formula & symmetry & method & result \\
\hline
BaPtAu3 & No. 194 & r2SCAN & states at the Fermi level per eV per atom of its element (Ba 5d) 0.25; states at the Fermi level per eV per atom of its element (Pt 5d) 0.43; states at the Fermi level per eV per atom of its element (Au 5d) 0.083 \\
CaPdCuP2 & I-4m2 & r2SCAN & states at the Fermi level per eV per atom of its element (Ca 3d) 0.12; states at the Fermi level per eV per atom of its element (Pd 4d) 0.20; states at the Fermi level per eV per atom of its element (Cu 3d) 0.088; states at the Fermi level per eV per atom of its element (P 3p) 0.24 \\
Ca3Zn2Sn3 & Cmcm & r2SCAN & states at the Fermi level per eV per atom of its element (Ca 3d) 0.17; states at the Fermi level per eV per atom of its element (Zn 3d) 0.005; states at the Fermi level per eV per atom of its element (Sn 5s) 0.024; states at the Fermi level per eV per atom of its element (Sn 5p) 0.19 \\
CuMnFeS4 & P4122 & r2SCAN & states at the Fermi level per eV per atom of its element (Cu 3d) 0.050; states at the Fermi level per eV per atom of its element (Mn 3d) 0.044; states at the Fermi level per eV per atom of its element (Fe 3d) 0.16; states at the Fermi level per eV per atom of its element (S 3p) 0.048 \\
VFe4Sn & F-43m & r2SCAN & states at the Fermi level per eV per atom of its element (V 3d) 0.69; states at the Fermi level per eV per atom of its element (Fe 3d) 0.35; states at the Fermi level per eV per atom of its element (Sn 5s) 0.051; states at the Fermi level per eV per atom of its element (Sn 5p) 0.45 \\
PdCu4Ag & No. 216 & r2SCAN & states at the Fermi level per eV per atom of its element (Pd 4d) 0.39; states at the Fermi level per eV per atom of its element (Cu 3d) 0.11; states at the Fermi level per eV per atom of its element (Ag 4d) 0.081 \\
HfNi14Ga & No. 123 & r2SCAN & states at the Fermi level per eV per atom of its element (Hf 5d) 0.31; states at the Fermi level per eV per atom of its element (Ni 3d) 1.11; states at the Fermi level per eV per atom of its element (Ga 4s) 0.035; states at the Fermi level per eV per atom of its element (Ga 4p) 0.22 \\
Fe6AlB2 & No. 71 & r2SCAN & states at the Fermi level per eV per atom of its element (Fe 3d) 0.59; states at the Fermi level per eV per atom of its element (Al 3p) 0.18; states at the Fermi level per eV per atom of its element (B 2p) 0.16 \\
LaIr4Zn8 & No. 139 & r2SCAN & states at the Fermi level per eV per atom of its element (La 5d) 0.71; states at the Fermi level per eV per atom of its element (La 4f) 0.048; states at the Fermi level per eV per atom of its element (Ir 5d) 0.45; states at the Fermi level per eV per atom of its element (Zn 3d) 0.012 \\
K8Tl11 & No. 167 & r2SCAN & states at the Fermi level per eV per atom of its element (Tl 6s) 0.043; states at the Fermi level per eV per atom of its element (Tl 6p) 0.39 \\
YAg2Al & No. 225 & r2SCAN & states at the Fermi level per eV per atom of its element (Y 4d) 0.69; states at the Fermi level per eV per atom of its element (Ag 4d) 0.054; states at the Fermi level per eV per atom of its element (Al 3p) 0.37 \\
Nb2Co & I4/mcm & r2SCAN & states at the Fermi level per eV per atom of its element (Nb 4d) 0.81; states at the Fermi level per eV per atom of its element (Co 3d) 0.52 \\